DFT results

| Formula | System | Functional | Remark | Result |
|---|---|---|---|---|
| Ag at the [1-10] Σ19 (116) symmetric tilt grain boundary in bcc Mo | substituting for Mo 0.9 Å from the boundary plane, one solute atom per 0.61 nm² | DFT (r2SCAN) | this method missed its lab check | solute binding energy relative to a substitutional site in bulk Mo, negative if bound -0.68 eV |
| F at the Mo(110)/TiN(111) coincidence interface with Ti-terminated TiN | one solute atom per 0.98 nm², matched at 14:13 surface cells, rotated by 0.8°, TiN strained by 0.2% and -2.7% | DFT (r2SCAN) | not checked against measurements; an idealized interface, with no sites tried inside the TiN | energy change on moving the solute from a substitutional site in bulk Mo to the most stable segregation site -3.04 eV |
| Nb at the coincidence interface of Mo(110) with β-Si3N4(0001) | one solute atom per 1.05 nm², matched at 15:2 surface cells, rotated by 19.5°, Si3N4 strained by 3.6% and 1.5% | DFT (r2SCAN) | not checked against measurements; an idealized interface, with no sites tried inside the Si3N4 | energy change on moving the solute from a substitutional site in bulk Mo to the most stable segregation site -0.61 eV |
| W solute at the CSL-matched Mo(110)‖Ru(0001) interface | substituting on the most open Mo site, one solute atom per 1.05 nm², matched at 15:16 surface cells, rotated by 24.7°, Ru strained by 3% and 0.9% | DFT (r2SCAN) | not checked against measurements; an idealized interface, with no sites tried inside the Ru | solute binding energy relative to a substitutional site in bulk Mo, negative if bound 0.08 eV |